Calculated properties

(101) surface of α-cristobalite SiO₂ with 4.9 Q³ silanols/nm², band of the bend of SiH bonded to two N and O (the lower in wavenumber of 2 such; one mode per cell) at the reacting site after the step O-SiMe3* + SiH(NMe2)3 → O-SiH(NMe2)2* + SiMe3(NMe2) (earlier: SiMe3(NMe2) binds at O-H and loses NMe2 as HNMe2), 1.6 nm² cell by r2SCAN+rVV10 (remark: not checked against measurements; the product may have lower forms) → infrared intensity per cell for polarization perpendicular to the surface 25 km/mol